Calculated properties

| crystal | symmetry | system | theory | remark | effective mass of electrons [m_e] |
|---|---|---|---|---|---|
| orthorhombic AlIn2P3 | #44 | constrained to the In2AlAs3 lattice | AM05 | - | 0.06 |
| trigonal HfPbN2O8 | #147 | - | rMGGAC | doubtful | 4.13 |
| C10H6O6 | C2/c | at 1.5 GPa | r²SCAN+rVV10 | - | 2.60 |
| triclinic C5H10N2O7P2 | #2 | pressure: 4 GPa | HSE06+D3 | doubtful | 3.71 |